Calculated properties

r2SCAN run on HfS in Fm-3m finished: magnetic moment = 0.0 μB/atom
r2SCAN run on PtAu₂Al₆ intermetallic in I4/mmm, #139 finished: polarised reflectance contrast ΔR at 633 nm = 1 points
r2SCAN+rVV10 run on (0 1 0) Cs₇O₂I₃ surface in Cmmm, #65 finished: surface energy per unit area = 0.1 J/m²
r2SCAN+rVV10 run on NF3 in Pa-3 finished: heat of formation = -0.6 eV per atom